Computed values

Fe$_3$Pt, (100)-oriented film, ~7 Å thick, outermost Fe replaced by Mo; r2SCAN meta-GGA (remark: doubtful); mean density of states in a window of roughly ±0.2 eV centred on E$_F$: 0.767 states/eV per atom; spin polarisation of the electronic states near the Fermi level: -36.54 %; maximum spin magnetic moment on a single atom: 3.099 μB
tetragonal CeS$_2$ (P4/nmm, tetragonal); optB86b-vdW; mean density of states in a window of roughly ±0.4 eV centred on E$_F$: 2.690 states/eV per atom
rhombohedral Mn$_3$WO$_6$ (R$\bar{3}$, rhombohedral), neutral manganese-site vacancy, cell size N$_{atoms}$ = 40; r2SCAN meta-GGA (remark: not the ground state); avg. 1NN radial relaxation around the defect (+ outward, − inward): 0.193 angstrom; maximum host-atom displacement Δr$_{max}$: 0.433 angstrom
monoclinic Ba$_2$Zn$_2$PAsO (Cm, monoclinic); HSE06 hybrid DFT; calculated min. direct gap: 1.599 eV